wet-etch cleavage of the Hf–O bond of Hf(OH)3–OAl(OH)2(H2O) (doped/mixed HfO2 cluster model) by H2O2(aq), O–O preserved, 3 further explicit waters, etchant at 1 mol/L, an alternative to the lowest path found, a path on which the metal first binds the new group / ωB97M-V/C-PCM//B3LYP-D4 (remark: this method missed its lab check; the metal has fewer neighbors than in many solids, so may react far more easily than its film; the metal may hold too few waters; ωB97M-V's barriers on metals are below measured ones; forms with a further bridge, which can be much lower, were left out) / ΔG‡(25 °C, largest rise from reactants or any earlier minimum): 54.9 kJ/mol
aqueous Si–N bond breaking in Si(NH2)2(OH)–NH2 (model cluster for silicon nitride) by the HO2⁻ ion without breaking its O–O bond, 3 further explicit waters, etchant at 1 mol/L, an alternative to the lowest path found, associative path / PBE0-D3(BJ)/SMD//B3LYP-D4 (remark: this method missed its lab check; ωB97M-V's Si-N barriers are far below those from measured etch rates) / ΔG‡(25 °C, largest rise from reactants or any earlier minimum): 42.6 kJ/mol